First-principles data

According to r2SCAN, Co_{Al}^0 in tetragonal Ti2IrCo2PtAl2 [P-4m2] (32-atom supercell, referenced to the pure elements) (remark: doubtful) has a formation enthalpy of 2.06 eV.